First-principles data

oxygen vacancy in amorphous indium–gallium–zinc oxide (In:Ga:Zn atomic ratio 1:3:6), mean over samples; DD-PBE0 (remark: a learned potential made the glass; not checked against measurements); migration energy for long-range transport measured from the global-minimum site, charge state +2 1.58 eV
InGaZnO4 [P2/m], Li on Zn's site next to a vacancy of O, with its cations ordered, on the O site with 3 In + 1 Zn neighbours at a mean 2.12 Å, net spin 1 μB at charge 0 and 0 μB at charge -1; HISS (remark: one charge is never the lowest (negative U); such values missed their lab check); vertical optical ionization energy, electron to the conduction band, initial charge state -1 1.66 eV; vertical emission energy for radiative hole capture at charge state -1 2.39 eV
baddeleyite-type HfO2, titanium dopant on a hafnium site, charge +1, spin 1/2, about C1 symmetry, nucleus: O with 3 Hf at 2.05 to 2.12 Å, 2.73 Å from the atom with the most spin; HSE06 hybrid DFT; smallest-magnitude principal value of the ¹⁷O hyperfine tensor 1.41 MHz; ¹⁷O A-tensor eigenvalue of intermediate magnitude 1.72 MHz; ¹⁷O HFC principal value Aii (greatest in magnitude) -10.1 MHz; core spin-polarisation contribution to A_iso(¹⁷O) 3.10 MHz
*CH3CH2CH3 → *CH3CH2CH2 + *H over Ir(111); RPBE//rev-vdW-DF2; apparent activation barrier, referenced to the gas-phase reactant 1.14 eV
gas-phase DEA channel HfF4(py) + e⁻ → HfF4⁻ + py, py: pyridine; PBE0-D3(BJ)//ωB97X-D3(BJ) (remark: not checked against measurements); thermochemical reaction threshold ΔE(0 K) 0.66 eV
amorphous oxide with a metal composition of In:Ga:Zn = 4:2:3, nearest metal to an H on metal at an O vacancy holding two H (charge +2); HSE06 ΔSCF on r2SCAN geometries (remark: not checked against measurements; a learned potential made the glass); 1σ scatter in ΔEB(In 3d) over 4 sites where the atom is In 0.26 eV
Re2Al [I4/mmm, #139], no deviation from stoichiometry; PBEsol + transition-state theory with r2SCAN vibrations (remark: the same calculation in r2SCAN missed its lab check on diffusion in compounds; a lower path may exist); activation energy for net-transport (non-tracer) diffusion of whole formula units along the c axis at 300 °C 7.48 eV; log10 Dc of whole formula units (Dc in cm²/s, net transport along c, not tracer) at 100 °C -98.2; log10 Dc of whole formula units (Dc in cm²/s, net transport along c, not tracer) at 300 °C -63.0; log10 Dc of whole formula units (Dc in cm²/s, net transport along c, not tracer) at 400 °C -53.2
polycrystalline fcc Ag BEOL interconnect line with a 0.5 nm non-conducting liner, trench twice as deep as wide, 295 K, diffuse (p = 0) walls, grain length equal to conductor width; r2SCAN + a Boltzmann-Landauer line model (remark: not checked against measurements; some of the line model's inputs missed their lab checks; the comparison may favor copper; the grain boundaries' resistance may not be converged; the grain boundaries' resistance may depend on the cell); line resistance relative to a Cu line with a 2 nm liner, 10 nm wide trench 0.546; line resistance relative to a Cu line with a 2 nm liner, 20 nm wide trench 0.843; line resistance relative to a Cu line with a 2 nm liner, 50 nm wide trench 1.01
the gas-phase dissociative ionization e⁻ + Mo(CO)5(PF3) → Mo(CO)5⁺ + PF3 + 2 e⁻; ωB97M-V//ωB97X-D3(BJ) (remark: not checked against measurements; far from the other functionals); thermochemical reaction threshold ΔE(0 K) 9.45 eV
Sn on Zn's site with added H near the interface of amorphous Al2O3 on amorphous InGaZn4O7, 0.3 Å into the amorphous InGaZn4O7 from interface 1; HSE06 hybrid DFT (remark: one site in one model; not checked against measurements); detachment energy of hydrogen as a free atom, with the charge state staying at +2 2.30 eV; detachment energy of hydrogen as a free atom, with the charge state staying at +1 3.73 eV; dissociation energy for release of a free H atom, EF = E_CBM of a-InGaZn4O7 3.37 eV
dissociation step *Al(CH3)3Cl → *Al(CH3)2Cl + *CH3 on the (110) facet of IrAl terminated by both Al and Ir; RPBE//rev-vdW-DF2 (remark: this method puts whole depositions too far uphill); reaction energy for separately adsorbed reactants and products -1.14 eV
product complex of the gas-phase ligand exchange Sc(MeCp)3 + AlH3 → ScH(MeCp)2 + AlH2(MeCp), spin-zero state; PBE0-D3(BJ)//ωB97X-D3(BJ) (remark: not checked against measurements); enthalpy at 298 K with respect to the infinitely separated reactants -157.4 kJ/mol
Ta4N3 [I4/mmm, #139], aluminum dopant on a tantalum site, ordered alloy, most stable of the symmetry-inequivalent sites; optB86b-vdW on r2SCAN geometries (remark: not checked against measurements); defect formation energy of dissolved Al, chemical potentials fixed by bulk Al and bulk Ta 0.85 eV
the gas-phase dissociative ionization e⁻ + ReBr → Re⁺ + Br + 2 e⁻; B2GP-PLYP-D3(BJ)//ωB97X-D3(BJ) (remark: not checked against measurements; a ground state's spin is unsure); thermochemical reaction threshold ΔE(0 K) 10.35 eV
beta-Si3N4, complex formed by a carbon dopant on a silicon site and a hydrogen interstitial, N↑ − N↓ equivalent to 1 μB at q = 0 and 0 μB at q = -1, higher-lying local minimum at q = 0; r2SCAN meta-GGA (remark: it has rearranged away from the named sites; one charge is never the lowest (negative U); such values missed their lab check); photoluminescence linewidth at 0 K for recombination of a conduction-band electron with the defect in charge state 0 0.66 eV
a single Pd adatom on bare GaN(10-10), unreacted with the surface; DFT (PBEsol) (remark: the same calculation in r2SCAN+rVV10 missed its lab check); binding energy relative to the free atom (positive = bound) 2.88 eV
α-Al2O3, hydrogen dopant on an oxygen site, in the q = +1 charge state; HSE06 hybrid DFT; H self-force constant along the softest principal axis 3.4 eV/Å²; on-site force constant of H along the intermediate principal axis 4.8 eV/Å²; on-site force constant of H along the stiffest direction 6.0 eV/Å²
B at the Σ9 symmetric tilt GB in fcc Rh with boundary plane (221) and tilt axis [1-10], 1.15 solute atoms/nm²; r2SCAN meta-GGA (remark: this method missed its lab check); lowest segregation energy E_seg,min with respect to the most stable solute site in bulk Rh (negative if bound) -1.08 eV
gaseous Ge(acac)2, acac: acetylacetonato; ωB97M-V//PBE0-D3(BJ); ground-state spin multiplicity 1
an adatom of H on free-standing monolayer WSe2 (2H) under 2% biaxial tension; rev-vdW-DF2 (remark: the same atoms are lower as another defect; not checked against measurements); formation energy of the neutral defect relative to gas-phase H2 1.93 eV
pair of neutral Nb and Tc atoms in vacuum, lowest-energy state found, μ > 0 for Tc(δ+) polarity; scalar-relativistic r2SCAN; electric dipole moment at an internuclear distance of 0.3 Å 0.43 D; electric dipole moment at an internuclear distance of 0.35 Å 1.89 D; electric dipole moment at an internuclear distance of 0.4 Å 0.36 D; electric dipole moment at an internuclear distance of 0.45 Å 0.27 D; electric dipole moment at an internuclear distance of 0.5 Å -0.87 D; electric dipole moment at an internuclear distance of 0.6 Å -1.91 D
the aqueous cleavage of the Si-O bond of Si(CH3)3-OSiH3 (a cluster model of a low-k organosilicate) by OH⁻, 3 further explicit waters, etchant at 1 mol/L, associative path; PBE0-D3(BJ)/SMD//B3LYP-D4 (remark: this method missed its lab check); Gibbs free energy of the reactant complex relative to the separated reactants at 25 °C 36.5 kJ/mol; first transition-state free energy referenced to the reactants at infinite separation (silicon–oxygen bond formation, 25 °C) 77.8 kJ/mol; ΔGIM relative to the sum of the isolated reactants (adduct intermediate, T = 25 °C) 74.5 kJ/mol; G(TS2) − G(separated reactants) for the Si–O bond-breaking step at 25 °C 76.8 kJ/mol; free energy of the product complex with respect to the isolated reactants at 25 °C 1.3 kJ/mol
In-Ga-O in the amorphous phase (In:Ga at. ratio 3:1), O atom (bonded to 4 In; 3.93 Å from the defect) at interstitial H (charge +1; as a hydroxyl; nearest metals In at 2.5 Å, In at 2.6 Å, In at 2.8 Å, In at 2.9 Å and In at 2.9 Å); LAK on r2SCAN geometries (remark: such values missed their lab check; a learned potential made the glass); oxygen-17 quadrupolar coupling C_Q 3.94 MHz
anatase (TiO2), tantalum interstitial, at the chemical-potential limit giving the lowest formation energy, Δμ(Ta) = -1.01 eV (elemental reference); r2SCAN with HSE06 band edges (remark: a lower state may be missing; an unsure finite-size correction; not checked against measurements); E_f(q = +5, EF = E_VBM) -15.20 eV; E_form (EF at midgap) -6.12 eV